Computed values

a polar o-phase (Pca21) Hf0.5Zr0.5O2 (101) film with 8 layers of metal ions and vacuum on both sides (peroxide-forming O adatoms at a coverage of 1 per 37 Å² on each side, polar axis along [001], Hf and Zr on alternating planes) was studied in r2SCAN+rVV10 (remark: not checked against measurements; it may have no barrier to the lower form; only metastable), where its effective CN in cation plane 1, counted from the surface toward which the polarization points equals 5.9, its effective CN in cation plane 2, counted from the surface toward which the polarization points equals 6.8, its effective CN in cation plane 3, counted from the surface toward which the polarization points equals 6.9, its effective CN in cation plane 4, counted from the surface toward which the polarization points equals 6.4, its effective CN in cation plane 5, counted from the surface toward which the polarization points equals 6.3 and its effective CN in cation plane 6, counted from the surface toward which the polarization points equals 6.9.